DFT results

TiZr₂N (Immm, orthorhombic)
functional: r2SCAN meta-GGA
volumetric mass density: 5.994 g/cm^3
average nearest-neighbor distance ⟨dNN⟩: 2.148 Å
a: 3.326 Å
b: 4.082 Å
lattice parameter c: 9.970 Å
mean Ti-site bond distance (CN = 2): 2.041 Å

BaAg₂Ga₃ (P6/mmm, hexagonal)
functional: r2SCAN meta-GGA
volumetric mass density: 7.254 g/cm^3
average nearest-neighbor distance ⟨dNN⟩: 2.876 Å
a: 5.768 Å
lattice parameter c: 4.467 Å
mean Ga-site bond distance (CN = 8): 2.835 Å